Within r²SCAN, a dilute Ge solute in Ti3AlC2 in P63/mmc is found to have an E_sol(Ge_C) of 2.06 eV, a solution energy of Ge on the C site at saturation of 3.45 eV and a change in supercell volume on replacing one carbon atom with germanium of 14.0 Å^3.